{"formula": "reaction CoCp(CO)2* → Co(cyclo[CCHCHCHCH])(CO)2* + H* on Co(0001)", "xc": "RPBE//rev-vdW-DF2", "remark": "this method puts whole depositions too far uphill", "reaction energy (each species adsorbed separately) [eV]": 0.47}
{"formula": "bare Si0.5Ge0.5(100) slab with surface dimers buckled in a p(2 × 2) pattern", "case": "C atom (in C2H6Al; bonded to 3 H and Al) of reacted AlMe3 (split into C2H6Al (on Ge and Si) and CH3 (on Si)), surface coverage 0.82 nm⁻²", "xc": "PBEsol ΔSCF on r2SCAN+rVV10 geometries", "remark": "not checked against measurements; one random arrangement of the alloy; other products may be lower", "core-level C 1s binding-energy shift (relative to C bonded to 3 H and Al in gaseous AlMe3) [eV]": -0.80}
{"formula": "MgAg2Zn", "sg": "Fm-3m", "xc": "RPBE", "remark": "not checked against measurements", "product ρλ of resistivity and mean free path (constant mean free path) [×10⁻¹⁶ Ω m²]": 9.14}
{"formula": "alpha-germanium telluride", "case": "chromium interstitial", "xc": "r2SCAN+rVV10 with HSE06 band edges", "remark": "a lower state may be missing; spin-orbit coupling matters here, and is left out; less sure for a partly filled d or f shell; a charge may not be stable; this method missed its lab check", "transition level above valence band (+2/+1) [eV]": 0.09, "transition level below conduction band (+2/+1) [eV]": 0.63}